Calculated properties

monoclinic HfO₂, Ti_{Hf}-F_{O}, O sublattice position coordinated by 3 Hf atoms, mean separation 2.08 Å, total spin magnetization 1 μB (charge state 0), 2 μB (charge state -1) | HISS (remark: such values missed their lab check) | vertical luminescence energy for conduction-band electron capture, initial defect charge 0 0.06 eV | E_opt (vertical), electron photoionization to the conduction band from charge -1 2.21 eV
alpha-quartz O₂Si, Cuᵢ-C_{O}, net magnetization 2 μB (q = +1), 1 μB (q = 0) | r2SCAN (remark: the spin is unsure; such energies were too low in their lab check) | vertical luminescence energy for conduction-band electron capture, initial defect charge +1 2.96 eV | E_opt (vertical), electron photoionization to the conduction band from charge 0 5.35 eV | classical (Franck-Condon) emission energy for radiative hole capture at charge 0 1.26 eV | Franck-Condon photoionization energy for hole release from charge +1 3.65 eV